1. SiH(OH₂) + H⁺ + 2e⁻ channel in the electron ionization of gas-phase SiH₂(OH₂): CCSD(T)//ωB97X-D3(BJ) (remark: not checked against measurements) thermodynamic threshold (T = 0 K) 16.89 eV
2. gas-phase dissociative electron attachment e⁻ + BMe2(NMe2) → BMe2⁻ + NMe2: PBE0-D3(BJ)//ωB97X-D3(BJ) (remark: not checked against measurements) thermodynamic threshold (T = 0 K) 5.20 eV
3. SiHFI + Br⁺ + 2e⁻ channel in the electron ionization of gas-phase SiHFBrI: ωB97M-V//ωB97X-D3(BJ) (remark: not checked against measurements) thermodynamic threshold (T = 0 K) 15.69 eV
4. the gas-phase dissociative electron attachment e⁻ + AsMe2(NHMe) → AsMe2 + NHMe⁻: ωB97M-V//ωB97X-D3(BJ) (remark: not checked against measurements) thermodynamic threshold (T = 0 K) 2.26 eV
5. MoHCl + H⁺ + 2e⁻ channel in the electron ionization of gas-phase MoH₂Cl: r²SCAN-D4//ωB97X-D3(BJ) (remark: not checked against measurements) thermodynamic threshold (T = 0 K) 16.08 eV
6. dissociative electron attachment to gas-phase TiF yielding F⁻ and Ti: B2GP-PLYP-D3(BJ)//ωB97X-D3(BJ) (remark: not checked against measurements; a ground state's spin is unsure) thermodynamic threshold (T = 0 K) 2.35 eV
7. gas-phase dissociative electron attachment e⁻ + InF3(NCMe) → InF2(NCMe) + F⁻, NCMe: acetonitrile: B2GP-PLYP-D3(BJ)//ωB97X-D3(BJ) (remark: not checked against measurements) thermodynamic threshold (T = 0 K) 1.42 eV
8. the gas-phase dissociative electron attachment e⁻ + W(vinyl)Cl5 → W(vinyl)Cl4⁻ + Cl: B2GP-PLYP-D3(BJ)//ωB97X-D3(BJ) (remark: not checked against measurements) thermodynamic threshold (T = 0 K) -0.82 eV
9. the gas-phase dissociative ionization e⁻ + LaCl3(NH3) → LaCl3 + NH3⁺ + 2 e⁻: r²SCAN-D4//ωB97X-D3(BJ) (remark: not checked against measurements) thermodynamic threshold (T = 0 K) 11.13 eV
10. the gas-phase dissociative ionization e⁻ + InCl2(NHtBu) → InCl2 + NHtBu⁺ (rearranged) + 2 e⁻: PBE0-D3(BJ)//ωB97X-D3(BJ) (remark: not checked against measurements) thermodynamic threshold (T = 0 K) 7.52 eV
11. the gas-phase dissociative electron attachment e⁻ + 2-C4F6 → CF3CCCF2⁻ + F, parent molecule: hexafluoro-2-butyne: ωB97M-V//ωB97X-D3(BJ) (remark: not checked against measurements) thermodynamic threshold (T = 0 K) 2.66 eV
12. gas-phase dissociative ionization e⁻ + BH2(OiPr) → BH(OiPr) + H⁺ + 2 e⁻: B2GP-PLYP-D3(BJ)//ωB97X-D3(BJ) (remark: not checked against measurements) thermodynamic threshold (T = 0 K) 17.93 eV